DFT results

| formula | symmetry | system | theory | remark | result |
|---|---|---|---|---|---|
| aqueous cleavage of the Si-P bond of SiH2(OH)-PH2 (a cluster model of phosphorus-doped silicon) by water (helped by H3PO4) | - | microsolvated by 3 extra waters, 1 mol/L etchant, associative route | B3LYP-D4/C-PCM | this method missed its lab check | ΔG at 25 °C from the lower to the upper of the two points defining the ωB97M-V barrier 55.2 kJ mol⁻¹ |
| Ga-Zn-O in the amorphous phase (Ga:Zn at. ratio 1:1) | - | O atom (neighbours Ga at 1.85 Å (which has 4 O), Zn at 1.93 Å (4 O), Zn at 2.09 Å (3 O), Zn at 2.13 Å (3 O); 3.22 Å from the defect) at an O vacancy (charge 0; the missing O was bonded to 1 Ga and 3 Zn; nearest metals Zn at 1.5 Å, Zn at 1.6 Å, Zn at 1.9 Å, Ga at 1.9 Å and Zn at 3.7 Å) | HSE06 on r²SCAN geometries | such values missed their lab check; a learned potential made the glass | nuclear quadrupole coupling constant C_Q of ¹⁷O 2.05 MHz; asymmetry parameter of the nuclear quadrupole interaction 0.80 |
| CH3CCHC(CH2)O on (010)-oriented NiSi with a mixed Ni/Si terminating layer (crystal axes chosen so that b < a < c) | - | - | rev-vdW-DF2 | this method missed its lab check | formation energy relative to CH4(g), H2O(g) and H2(g) 3.49 eV |
| ordered Mg0.5Zn0.5Se | P-4m2, #115 | Pt interstitial defect, ordered alloy, under the most favorable growth conditions for the defect, Δμ_Pt = -0.18 eV relative to the elemental phase | r²SCAN+rVV10 with HSE06 band edges | a lower state may be missing; an unsure finite-size correction; not checked against measurements | E_form at the VBM (q = +3) 1.18 eV |